PBE predicts that the (11-20) HgSiN₂ surface in P3m1 (7.8-Å-thick slab) (remark: doubtful: the cells may differ in a second way, such as a distortion that only some of them made, so their differences needn't come from the stated change) has a surface energy of -0.72 J/m².